With r2SCAN+U, we obtain for orthorhombic Pb2NiPuO8 (#65) a largest local spin moment inside an integration sphere of 2.11 μ_B.
With r2SCAN, we obtain for hexagonal Y2In (#194) an Y 4d orbital occupancy per atom of 2.0, an yttrium 4d band centre (filled states only, Fermi level at zero) of -1.37 eV, an In 5s orbital occupancy per atom of 1.2, an indium 5s band centre (filled states only, Fermi level at zero) of -5.66 eV, an In 5p orbital occupancy per atom of 2.6 and an indium 5p band centre (filled states only, Fermi level at zero) of -1.62 eV.
Calculations on orthorhombic Mn4BiSb3 (#25) with r2SCAN yield a DOS at the Fermi level (SOC included) of 0.40 per eV per atom.
Calculations on monoclinic Ba2Nd2Co4O11 (#10) with r2SCAN+U yield a DOS at E_F of 0.11 per eV per atom.
With r2SCAN, we obtain for monoclinic Na3Zn2AuO6 (#12) a m_e* along [101] of 1.9 m_e, a conduction-band effective mass along b of 4.3 m_e and an electron effective mass m_e* at 2° to [10−1] of 5.6 m_e.
With r2SCAN, we obtain for monoclinic Ba4Pt2In3 (#12) a nearest-neighbour Pt–In distance of 2.80 angstrom and a nearest-neighbour Ba–Pt distance of 3.23 angstrom.
Calculations on V2WMo2 (C2/m) with r2SCAN yield an interband imaginary permittivity ε″ at 0.5 eV of 105, an interband imaginary permittivity ε″ at 0.75 eV of 60, an interband imaginary permittivity ε″ at 1 eV of 43, an interband imaginary permittivity ε″ at 1.25 eV of 38, an interband imaginary permittivity ε″ at 1.5 eV of 32 and an interband imaginary permittivity ε″ at 2 eV of 27.
With r2SCAN, we obtain for V2ZnC MAX phase a V 3d orbital occupancy per atom of 4.0, a vanadium 3d band centre (filled states only, Fermi level at zero) of -2.35 eV, a Zn 3d orbital occupancy per atom of 9.9, a zinc 3d band centre (filled states only, Fermi level at zero) of -6.90 eV, a C 2p orbital occupancy per atom of 3.3 and a carbon 2p band centre (filled states only, Fermi level at zero) of -4.53 eV.
Calculations on Ba3Zn4Sn4 (Immm) with r2SCAN yield a (ρλ)_max (worst transport axis) of 179 ×10⁻¹⁶ Ω m².
With r2SCAN+rVV10, we obtain for monoclinic Sr3Ce2UAs6 (#12) an As 4p projected DOS at the Fermi level (states/eV per As atom) of 0.010.
Calculations on hexagonal TiMnSn (#194) with r2SCAN yield a total magnetic moment per atom of 0.68 μB per atom.
Calculations on Ba2TmNbO6 (Fm-3m) with r2SCAN yield a Ba 5p orbital occupancy per atom of 5.9, a VBM-referenced center of mass of the occupied Ba 5p partial DOS of -10.69 eV, a Tm 5d orbital occupancy per atom of 1.3, a VBM-referenced center of mass of the occupied Tm 5d partial DOS of -2.42 eV, a Nb 4d orbital occupancy per atom of 2.6 and a VBM-referenced center of mass of the occupied Nb 4d partial DOS of -3.23 eV.
With r2SCAN, we obtain for Ag2Au (C2/m) a DOS at E_F of 0.26 per eV per atom.
With r2SCAN+rVV10, we obtain for monoclinic C13H8Cu2N3O4 (#9) a bulk-to-shear modulus ratio of 3.06, a longitudinal wave speed c_L of 5.06 km/s, a S-wave velocity V_S of 2.41 km/s, a v_m of 2.72 km/s, a θ_Debye of 368 K and a κ_min of 1.1 W m-1 K-1.
Calculations on orthorhombic RbCeBr3 (#62) with r2SCAN+U yield an atomic volume of 34.7 A^3/atom.
With r2SCAN, we obtain for MgHfRh2Ga2 (P-3m1) a reflectivity at 450 nm of 50 %, a reflectivity at 550 nm of 53 %, a reflectivity at 633 nm of 52 % and a reflectivity at 650 nm of 54 %.
Calculations on rhombohedral Rb6TeO6 (#148) with r2SCAN yield a shear modulus μ of 14.6 GPa, a Young's modulus E of 36.5 GPa, a Poisson coefficient of 0.25, a volumetric mass density of 4.57 g/cm3, an incompressibility K of 23.5 GPa and an A_U of 2.3.
With r2SCAN, we obtain for La3YS4 (Cmmm) an abs. cross section per particle volume (small sphere in water, 400–700 nm) of 52 μm²/μm³ and an abs. cross section per particle volume (small sphere in water, 700–1350 nm) of 8.0 μm²/μm³.
With HSE06, we obtain for monoclinic HfTaN (#12) a calculated band gap with SOC of 0.00 eV.
Calculations on La4Pt2In5 (P2/m) with r2SCAN yield a ħω_p of 3.29 eV, an rms band velocity at the Fermi level of 3.99 ×10⁵ m/s, a ρ_0λ product of 19.9 ×10⁻¹⁶ Ω m², a minimum plasma frequency of 2.72 eV, a largest principal plasma frequency of 4.15 eV and a product of resistivity and electron mean free path along the most favourable axis of 13.6 ×10⁻¹⁶ Ω m².
With r2SCAN, we obtain for tetragonal ordered LaMg0.75Zn0.25 (#123) a formation energy of -0.17 eV per atom.
With r2SCAN, we obtain for TiRh4Zn3 (I4/mmm) a real dielectric function ε_1(633 nm) of 5.7 and a dielectric loss factor ε″ at 633 nm wavelength of 25.
Calculations on triclinic C7H6N6O6 (#2) with r2SCAN+rVV10 yield an atomic volume of 9.5 A^3/atom.
Calculations on HfPd2Si2 (I4/mmm) with r2SCAN yield an interband imaginary permittivity ε″ at 3 eV of 13 and an interband imaginary permittivity ε″ at 5 eV of 10.